Simulation summary

[PBEsol] Si diffusion along the Σ11 (113)[1-10] symmetric tilt grain boundary in fcc Cu (remark: the same calculation in r2SCAN missed its lab check): Si–V pair migration energy along [1-10] (Cu sites) = 0.42 eV, Si–V pair migration energy along [33-2] (Cu sites) = 0.81 eV, Em of the Si interstitial/interstitialcy along [1-10] = 0.97 eV, Em of the Si interstitial/interstitialcy along [33-2] = 1.26 eV